crystal  system  functional  remark  log10 of the rate in s⁻¹ per unoccupied site for gas-phase reactant at 1 Torr crossing the barrier at 100 °C  log10 of the rate in s⁻¹ per unoccupied site for gas-phase reactant at 1 Torr crossing the barrier at 200 °C  log10 of the rate in s⁻¹ per unoccupied site for gas-phase reactant at 1 Torr crossing the barrier at 300 °C  log10 of the rate in s⁻¹ per unoccupied site for gas-phase reactant at 1 Torr crossing the barrier at 400 °C  log10 of the rate constant in s⁻¹ from the adsorbed state at 100 °C  log10 of the rate constant in s⁻¹ from the adsorbed state at 200 °C
α-cristobalite SiO2(101) with 4.9 single silanols per nm²  reaction O-Mn(iPr-amd)* + H2O → O-Mn(OH)* + HiPr-amd (co-reactant's ligand exchange; following O-H* + Mn(iPr-amd)2 → O-Mn(iPr-amd)* + HiPr-amd; the grafted Mn is bonded to one O and one OH of the surface; iPr-amd = N,N'-diisopropylacetamidinato), 1.63 nm² cell  transition-state theory on HSE06-D3(BJ)//r²SCAN+rVV10  r2SCAN+rVV10 missed its lab check on barriers; a higher saddle may lie on the way; a lower path may exist; the products lie above the transition state; the saddle may be that of another motion  4.1  3.9  3.8  3.8  5.9  7.8